At the HSE level, MgYIr4 (No. 216) shows a formation enthalpy of -0.6 eV atom⁻¹.
At the GGA-PBEsol level, CsNaMgO2 (No. 15) shows a formation enthalpy of -1.8 eV atom⁻¹.
At the OFR2 level, LaAu6 (No. 15) (remark: doubtful: it includes the strain energy of another functional's geometry) shows a formation enthalpy of -0.5 eV atom⁻¹.
At the r²SCAN+SOC level, Hf6In2N (No. 164) shows a formation enthalpy of -0.6 eV atom⁻¹.
At the r²SCAN level, Mg4Y5Zn (No. 123) shows a formation enthalpy of -0.2 eV atom⁻¹.
According to HSE, YPo (No. 225) (remark: doubtful: it includes the strain energy of another functional's geometry) has a formation enthalpy of -1.1 eV atom⁻¹.
At the GGA-PBEsol level, Na4LiSbO5 (No. 8) shows a formation enthalpy of -1.6 eV atom⁻¹.
At the LDA level, Li4Al3GaSe8 (No. 119) (remark: doubtful: it includes the strain energy of another functional's geometry) shows a formation enthalpy of -1.0 eV atom⁻¹.
According to r²SCAN+SOC, Mg4Pt5Al (No. 123) (remark: doubtful: it includes the strain energy of another functional's geometry) has a formation enthalpy of -0.9 eV atom⁻¹.
According to PET-OMAD-S (machine-learned potential), HfRe2S3Se2Te (No. 8) (remark: doubtful: it includes the strain energy of another functional's geometry) has a formation enthalpy of -0.6 eV atom⁻¹.
At the GGA-PBEsol level, nickel(II) antimonate (No. 136) shows a formation enthalpy of -1.3 eV atom⁻¹.
At the GGA-PBEsol level, SrCaNi4F12 (C2/m) shows a formation enthalpy of -2.4 eV atom⁻¹.